compound	symmetry	system	method	remark	result	measured
ordered BaSe0.8Te0.2(100) surface	Immm	4.7 Å thick film	DFT-HSE06	-	calculated smallest valence-to-conduction band gap at the same k-point 3.081 eV	-
zinc-blende LiBr	-	Se dopant on a Br site (SeBr), sublattice concentration 1/27	r2SCAN+rVV10	-	calculated width of the largest electronic gap close to E_F 4.484 eV; calculated energy of the lowest unoccupied state relative to the highest occupied state 0.000 eV	undoped LiBr (NaCl structure, Fm-3m): band gap 7.95 eV
Sc4InC2S(11-20) surface	P-6m2	6.7 Å thick film	vdW-DF3-opt1	-	mean density of states in a window of roughly ±0.2 eV centred on E_F 0.319 states/eV per atom	-
stannite Cu2CdSnS4	-	-	GW (G0W0 from HSE06)	-	calculated energy of the lowest unoccupied state relative to the highest occupied state 0.694 eV	-
Fe3Al2Si	P-3m1	Zn dopant on a Si site (ZnSi), sublattice concentration 1/9	MACE-MPA-0 (machine-learned potential)	-	substitution energy 1.86 eV	-
BaAg2VSe3S	P1	-	DFT-HSE06	-	maximum spin magnetic moment on a single atom 1.142 μB	-
Ga4Al2N5P	R3	O dopant on a N site (ON) (site 3 of 3), sublattice concentration 1/10	DFT (LDA)	doubtful	net spin magnetic moment per cell 0.244 μB; maximum spin magnetic moment on a single atom 0.039 μB	-
Y3ScIr4(110) surface	P4/mmm	11.6 Å thick film	DFT-PBEsol	doubtful	mean density of states in a window of roughly ±0.2 eV centred on E_F 0.827 states/eV per atom	-
ScAg2Zn	P4mm	-	DFT (LDA)	doubtful: it includes the strain energy of another functional's geometry	formation energy per atom -0.19 eV atom⁻¹	-
GdCuOSe	P4/nmm	-	DFT-r2SCAN	-	maximum spin magnetic moment on a single atom 6.747 μB	-
Pb4Sn3S7	Cm	neutral Pb vacancy (site 3 of 4), 42-atom cell, from the pure elements	DFT-HSE06	doubtful: it includes the strain energy of another functional's geometry	formation enthalpy 1.16 eV	-
WPtAu(101) surface	P4/nmm	8.1 Å thick film	vdW-DF-cx	doubtful: it includes the strain energy of another functional's geometry	surface energy 2.38 J m⁻²	-
Co2AuCu3Sn6	P312	Fe dopant on a Co site (FeCo) (next to 2 Cu and 6 Sn), sublattice concentration 1/6	MS0	doubtful: it includes the strain energy of another functional's geometry	substitution energy 0.34 eV	-
Ti3Nb2Ru5	P2/m	(110) surface, 8.4 Å film	DFT-HSE06	-	work function Φ 3.61 eV	-
Fe3CoPt4(110) surface	P4/mmm	9.5 Å thick film	HISS	doubtful: it includes the strain energy of another functional's geometry	surface energy 1.83 J m⁻²	-
CoCu2Al3	P3m1	-	PET-OMat-S (machine-learned potential)	without LO-TO splitting	highest-frequency Γ mode without LO–TO splitting 364 cm^-1	-
Sn2PtS6	-	neutral Sn-on-S antisite (next to 3 Sn) in a sheet, 27-atom cell	DFT-HSE06	-	calculated width of the largest electronic gap close to E_F 0.843 eV; calculated energy of the lowest unoccupied state relative to the highest occupied state 0.843 eV	-
Ni2SiO4	Fd-3m	Sn dopant on a Ni site (SnNi), sublattice concentration 1/8	DFT-HSE06	-	calculated width of the largest electronic gap close to E_F 1.552 eV; calculated energy of the lowest unoccupied state relative to the highest occupied state 1.384 eV; net spin magnetic moment per cell 14 μB; maximum spin magnetic moment on a single atom 1.728 μB	-
Pt4Pd4Bi	I4/mmm	neutral Bi-on-Pd antisite, 27-atom cell	DFT-HSE06	-	mean density of states in a window of roughly ±0.4 eV centred on E_F 0.561 states/eV per atom	-
RbEuS2(11-20) surface	R-3m	8.3 Å thick film	DFT-PBEsol	doubtful: the result may have an error that comes from the set-up or the analysis	maximum spin magnetic moment on a single atom 6.397 μB	-
Fr2ThI6(10-10) surface	P-3m1	14.5 Å thick film	DFT-HSE06	-	mean nearest-neighbor separation 3.289 Å; slab thickness d between the centres of the outermost atoms 12.51 Å; minimum distance between any two atoms 3.037 Å	-
TaWCo4(10-10) surface	P63mc	12.1 Å thick film	DFT-r2SCAN	-	work function Φ 4.39 eV	-
RhPd8	I4/mmm	-	MS-PBEl	-	calculated band-gap energy 0.00 eV	-
MgLaNiAl	-	(110) film, thickness t ≈ 8 Å (ordered-cell indices), Ga substitution at the outermost Al sites	DFT-PBEsol	-	mean nearest-neighbor separation 2.527 Å; geometric thickness (center to center of the outermost atoms) 6.883 Å; nearest-neighbour separation between a substitutional atom and the host film 2.420 Å	-
Ti2Si3C5	Cm	-	optB88-vdW	doubtful	electron band mass 1.14 mₑ	-
ZrCu2In(110) surface	Fm-3m	4.5 Å thick film	r2SCAN+SOC	-	work function Φ 4.13 eV	-
Mg2CuAl(110) surface	P4mm	8.5 Å thick film	DFT-r2SCAN	-	mean density of states in a window of roughly ±0.2 eV centred on E_F 0.418 states/eV per atom	-
Zr5ZnSn3	P63/mcm	Al dopant on a Zn site (AlZn), sublattice concentration 1/4	MACE-MPA-0 (machine-learned potential)	-	substitution energy -0.17 eV	-
ZnAlSbTe	R3m	-	PET-OMAD-S (machine-learned potential)	-	lowest zone-center optical phonon frequency (negative if imaginary) 47.22 cm^-1	-
V5W3	Cmmm	-	DFT-PBEsol	-	Debye temperature from elastic wave velocities 348.9 K	-
CuGa2Te4	I-42m	neutral H interstitial, 35-atom cell	DFT-PBEsol	-	mean density of states in a window of roughly ±0.4 eV centred on E_F 0.363 states/eV per atom	-
BaLa3Ag4	P4/mmm	In substituting for Ag, 1 in 16	DFT-r2SCAN	-	substitution energy -0.82 eV	-